DFT results

DFT (LDA) gives antifluorite magnesium germanide in Fm3̄m, No. 225 (-1% [001] uniaxial strain) a median of the optical transition energies of 2.679 eV.

r²SCAN-L gives magnesium aluminate spinel (-1.5% [111] uniaxial strain) a median of the optical transition energies of 13.37 eV.

DFT-PBEsol gives Na₂SnCl₄I₂ in I4/mmm, No. 139 a median of the optical transition energies of 6.909 eV.

DFT-PBEsol gives Cu₂SiSe₃ in Cc, No. 9 (biaxial ε∥ = +1.5%, (100) plane) a median of the optical transition energies of 2.881 eV, an E(ε) − E(0) of 3.917 meV per atom and an average of the two in-plane principal stresses (tension taken as positive) of 2.113 GPa.